Compound; Symmetry; Functional; Remark; Energy of mixing from CaTiO3 and MgTiO3 in the Pnma structure [meV/atom]
orthorhombic Ti2MgCaO6; Pmn2_1; WC; doubtful: it includes the strain energy of another functional's geometry; 17.00